First-principles data

When a (11-20)-oriented surface of ordered Mg0.25Zn0.75S0.5Se0.5 [P3m1] (5.9 Å film) is calculated with HSE06@PBE, the E_vac − E_CBM is 3.12 eV.
We ran GGA-PBEsol on the (100) surface of rutile HfO2 [P42/mnm] (12.0 Å film) and found that its E_vac − E_CBM is 3.64 eV. In experiments on HfO2 (phase not stated), the electron affinity is 2.5 eV.
When a 2D slab of Pt3Se4S2 [R3] (1 layer) is calculated with optB88-vdW (remark: doubtful), the E_vac − E_CBM is 4.38 eV.
When a (0001)-oriented surface of ilmenite-type TiZnO3 (9.2 Å film) is calculated with GGA-PBE, the E_vac − E_CBM is 3.21 eV.
When a 2D slab of PtSnSe4 is calculated with HSEsol, the E_vac − E_CBM is 4.54 eV.
We ran SCAN on a (100)-oriented surface of ordered Sn0.25Si0.75 [P2/m] (5.7 Å film, hydrogen-capped) and found that its E_vac − E_CBM is 3.51 eV.
When a 2D slab of Mo2WS6 is calculated with LDA, the E_vac − E_CBM is 4.51 eV.
We ran r²SCAN on a (11-20)-oriented surface of ordered Si0.5Ge0.25Sn0.25 [P3m1] (6.1 Å film, hydrogen-capped) and found that its E_vac − E_CBM is 2.94 eV.
We ran HSE on a (11-20)-oriented surface of ordered Ga0.5Al0.5As0.5Sb0.5 [R3m] (8.5 Å film) and found that its E_vac − E_CBM is 3.76 eV.
We ran GGA-PBE on a (110)-oriented surface of rock salt BaO (9.9 Å film) and found that its E_vac − E_CBM is 1.30 eV. In the lab, BaO (Fm-3m) shows an electron affinity of 1.3 eV.
When a (100)-oriented surface of ordered Sn0.5Ge0.5O2 [I-4m2] (5.9 Å film) is calculated with GGA-PBE, the E_vac − E_CBM is 5.27 eV.
When a (001)-oriented surface of orthorhombic GaLaO3 (5.5 Å film) is calculated with PBE+D3, the E_vac − E_CBM is 2.90 eV.
We ran PBEsol+D3(BJ) on the (11-20) surface of CuPt-ordered Ga2PAs [R3m] (5.9 Å film) and found that its E_vac − E_CBM is 4.88 eV.
When a (10-10)-oriented surface of GaIn5N6 [P31m] (10.4 Å film) is calculated with GGA-PBEsol, the E_vac − E_CBM is 4.89 eV.
When a (110)-oriented surface of Na4H3F [P4/mmm] (4.7 Å film) is calculated with GGA-PBEsol, the E_vac − E_CBM is 0.97 eV.
When a 2D slab of Si3H [P-3m1] (1 layer) is calculated with HSE06@PBE, the E_vac − E_CBM is 3.45 eV.
When a (100)-oriented surface of Sn2CdO3 [C2/m] (4.6 Å film) is calculated with vdW-DF-C09, the E_vac − E_CBM is 3.37 eV.
When a (001) film of AgCl (about 11 Å thick) is calculated with SCAN, the E_vac − E_CBM is 4.27 eV.
We ran MS2 on a 2D slab of CdI2-type HfS2 (4 layers) and found that its E_vac − E_CBM is 5.27 eV.
We ran HSE06@PBE on a (100)-oriented surface of anhydrite (CaSO4) [Cmcm] (10.5 Å film) and found that its E_vac − E_CBM is 1.25 eV.
When a (11-20)-oriented surface of PbCdSeTe [P3m1] (9.2 Å film) is calculated with HSEsol, the E_vac − E_CBM is 3.35 eV.
When the (11-20) surface of CdZnSeTe [P3m1] (4.3 Å film) is calculated with LAK, the E_vac − E_CBM is 3.11 eV.
We ran GGA-PBEsol on a (11-20)-oriented surface of YLaO3 [P3m1] (7.6 Å film) and found that its E_vac − E_CBM is 1.33 eV.
When a (110)-oriented surface of ordered Cs0.6K0.4Cl [P4/mmm] (8.6 Å film) is calculated with GGA-PBE, the E_vac − E_CBM is 1.21 eV.
When a (001)-oriented surface of Al2Ge2O7 [C2/c] (9.1 Å film) is calculated with PBE0@PBE, the E_vac − E_CBM is 3.61 eV.
We ran PW91 on a (10-11)-oriented surface of Zn2CaAs2 [P-3m1] (12.9 Å film) and found that its E_vac − E_CBM is 3.73 eV.
We ran rVV10 on a 2D slab of InSbSe3 [R3m] (1 layer) (remark: doubtful) and found that its E_vac − E_CBM is 4.91 eV.
We ran HSE06@PBE on a (10-10)-oriented surface of ordered KCl0.5Br0.5 [R-3m] (3.8 Å film) and found that its E_vac − E_CBM is 1.86 eV.
When a (100)-oriented surface of ordered In0.5Ga0.5S [Pmn21] (3.8 Å film) is calculated with GGA-PBE, the E_vac − E_CBM is 4.27 eV.
We ran GGA-PBEsol on a 2D slab of ordered W0.5Mo0.5Te2 [Pmma] (2 layers) and found that its E_vac − E_CBM is 3.83 eV.
When a (100)-oriented surface of AgYTe2 [P-421m] (13.8 Å film) is calculated with GGA-PBE, the E_vac − E_CBM is 4.44 eV.
When a (10-10)-oriented surface of TiSiC2 [P63mc] (11.2 Å film) is calculated with LDA, the E_vac − E_CBM is 4.58 eV.